Computed values

We ran DFT (PBE) on GeSiTiZr (P2_1/m, monoclinic) (remark: doubtful: it includes the strain energy of another functional's geometry) and found that its formation energy per atom is -0.7 eV atom⁻¹. We ran PET-MAD-S 1.6 (machine-learned potential) on the (11-20) surface of ordered HgSe0.5Te0.5 (R3m, rhombohedral) (4.5 Å thin film) and found that its surface formation energy is 0.2 J m-2. We ran PBE+D3(BJ) on S2Se2SnZr (Pm, monoclinic) and found that its average interlayer distance d is 5.920 Å. We ran HSE06@PBE on an isolated sheet of Bi2Te3 (R-3m, rhombohedral) (thickness of 3 layers) and found that its ionization potential (IP) is 5.0 eV. When Bi2Te3 (R-3m) is measured, the ionisation energy is 5.3 eV (photoemission threshold). We ran HSE06@PBE on the (001) surface of B1 MgO (4.3 Å thin film) and found that its ionization potential (IP) is 6.6 eV. In the lab, MgO (Fm-3m) shows an ionisation energy of 9.1 eV (UPS). When the (11-20) surface of w-BN (P63mc) (7.7 Å film) is calculated with DFT (LDA), the CBM depth below vacuum is 3.1 eV. In the lab, BN (cubic, F-43m) shows an electron affinity of -0.3 eV. We ran rev-vdW-DF2 on an isolated sheet of ordered SnS0.5Se1.5 (P2_1/m, monoclinic) (1-layer slab) and found that its calculated direct band gap is 0.824 eV. We ran DFT (PBE) on the (010) surface of CrLi2O3 (Cc, monoclinic) (12.7 Å thin film) and found that its total magnetic moment per atom is 0.3 μB per atom.